crystal  symmetry  method  remark  result
CFe7InN  P4_2/mmc  r²SCAN  doubtful: it includes the strain energy of another functional's geometry  energy relative to the ordered F-43m structure 0.531 meV per atom
B19 IrMo  Pmma  RPA@r²SCAN  -  enthalpy of formation -0.4 eV atom⁻¹
Ba2CN2H2  P-3m1  PBEsol  -  static relative permittivity 9
AgIn2Ni2Pd  Cmmm  r²SCAN  -  lattice parameter a 5.490 Å; lattice parameter b 9.040 Å; c-axis length 4.318 Å; ρ_calc 8.698 g/cm³; average nearest-neighbour interatomic distance 2.626 Å